Pd1 Sc1 Y1 (0 0 1) surface [Pnma], thickness t = 16.6 Å by HSE → calculated energy band gap 0.00 eV
Ca4 Mg1 Te5 [R$\bar{3}$m] by HSEsol → calculated energy band gap 2.26 eV
Cu$_2$SnS$_3$ (dicopper tin trisulfide) [Imm2], (0 1 0)-oriented surface, thickness t = 11.4 Å by r²SCAN (remark: doubtful: the gap is so narrow that the bands may be crossed or inverted) → calculated energy band gap 0.14 eV
Ni1 O4 V1 [C2/c] by r²SCAN → calculated energy band gap 0.48 eV
Fe1 Mn1 Ni2 [P4/mmm] by DFT-LDA → calculated energy band gap 0.00 eV
Ag1 F6 Fr1 Sn1 [P312] by HISS → calculated energy band gap 5.68 eV
Mo3PbO8 [Immm] by HSE → calculated energy band gap 0.00 eV
HfTiMoNi [F-43m], (110) surface, 4.4 Å film by r²SCAN → calculated energy band gap 0.00 eV
NaMg2AlSe4 [I-42m], (100) surface, 15.7 Å film by HSE → calculated energy band gap 2.49 eV
C4 Ga1 O4 Sc3 Y4 [Pm] by HSE → calculated energy band gap 1.30 eV
As2 Ba1 Ir1 Ni1 (1 0 0) surface [I$\bar{4}$m2], thickness t = 10.0 Å by r2SCAN+rVV10 → calculated energy band gap 0.00 eV
Ba4 Ge8 In2 Pb1 Pt4 Sn1 [I4mm] by HSE → calculated energy band gap 0.00 eV
Co2 La6 Pd1 [P$\bar{3}$1m] by HSE → calculated energy band gap 0.00 eV
TaNb5W2 [I4/mmm] by HSE → calculated energy band gap 0.00 eV
S1 Sb1 Si1 Te2 [P1] by HSEsol → calculated energy band gap 0.95 eV
ScTaO$_4$ (scandium tantalate) [P2$_1$], (0 0 1)-oriented surface, thickness t = 15.4 Å by GGA-PBEsol → calculated energy band gap 3.25 eV
Bi1 Sc1 Se3 (0 1 0) surface [P2$_1$/m], thickness t = 5.9 Å by WC → calculated energy band gap 0.82 eV
C1 Ge2 Si5 [I$\bar{4}$] by PBE0 → calculated energy band gap 1.48 eV
TiCu2Al [Fm-3m], (110) surface, 8.4 Å film by GGA-PBEsol → calculated energy band gap 0.00 eV
Cd1 Mg1 Te2 (11$\bar{2}$0) surface [R3m], thickness t = 9.2 Å by HSE12 → calculated energy band gap 2.95 eV
C1 N2 Zr8 (0 0 1) surface [C2/m], thickness t = 9.7 Å by SOGGA → calculated energy band gap 0.00 eV
Cs3 I5 Rb2, (100)-oriented film, thickness ≈ 8 Å, indexed as {211} in the underlying cubic cell, Na substituted for the outermost Cs by HSE → calculated energy band gap 4.65 eV
Cu1 Sc1 Zr4 (1 0 1) surface [P4/mmm], thickness t = 12.3 Å by DFT-LDA → calculated energy band gap 0.00 eV
Be1 Os1 Si1 (1 0 0) surface [I4mm], thickness t = 8.9 Å by HSE → calculated energy band gap 0.00 eV